Calculated properties

Crystal; System; Theory; Remark; Reverse reaction barrier [eV]
intact Si–Si bond near the interface between SiO₂ and relaxed Si₀.₂₅Ge₀.₇₅(001); 0.7 Å into the Si0.25Ge0.75 from interface 2, total charge 0, reaction: Si-Si + H2O → Si-OH + H-Si; r²SCAN+rVV10; "one path at one site in one model; the bonds that change differ from those named; not checked against measurements"; 1.53